According to r²SCAN, orthorhombic Ba-Pd-Zn-Ga compound BaPdZn₂Ga (#44) (P = 2 GPa) has a lowest q = 0 optical phonon frequency ν_opt (minus sign if imaginary) of 40.48 cm-1.

According to HSEsol, tetragonal GePtO₄ (#109) has a lowest q = 0 optical phonon frequency ν_opt (minus sign if imaginary) of 102.7 cm-1.

According to GAM, tetragonal In₂Ga₂BAs₅ (#119) (uniaxial strain ε = +4.5% along [110]) has a lowest q = 0 optical phonon frequency ν_opt (minus sign if imaginary) of 44.61 cm-1.

At the HSE06 level, monoclinic Au-Ag-In compound Au₄AgIn (#12) shows a lowest q = 0 optical phonon frequency ν_opt (minus sign if imaginary) of 40.99 cm-1.